Calculated properties

At the r2SCAN meta-GGA level, Mo2TaW3 (Amm2, #38) shows an average distance between Ta and its 8 nearest neighbours of 2.772 Å.